| formula | space group | functional | difference between the lowest direct and fundamental band gaps (E_dir − Eg) in DD-r2SCANH [eV] |
|---|---|---|---|
| aluminium nitride (AlN) | P6₃/mmc, no. 194 | DD-r2SCANH | 0.38 |
| HfZrSe4S2 | Pm | DD-r2SCANH with spin-orbit coupling | 0.15 |
| Cs₂NaYH₆ | Fm3̄m, no. 225 | DD-r2SCANH with spin-orbit coupling | 0.04 |
| double perovskite strontium aluminum niobate | - | DD-r2SCANH with spin-orbit coupling | 0.00 |